Calculated properties

When RuAl (CsCl prototype) with Ru replaced by Al at the asymmetric Σ27 (1 -4 1)//(-11 -4 5) 35.4° grain boundary (lowest-energy configuration found, 7.06 antisites/nm²) is calculated with PBEsol (remark: not checked against measurements; a lower structure may exist; may depend on the cell's size), the segregation energy from a substitutional site in bulk RuAl (negative if bound) (mean per antisite atom) is -0.87 eV.